First-principles data

(11-20) rhombohedral Hf2CSb surface (R-3m, No. 166), 6.8 Å thin film by SOGGA → average DOS within approximately ±0.2 eV of the Fermi level 0.502 states/eV per atom